Al2Cu3La [P6/mmm] (on the lattice of LaAg3Al2) was studied in HSE12s, where its calculated band gap equals 0.00 eV.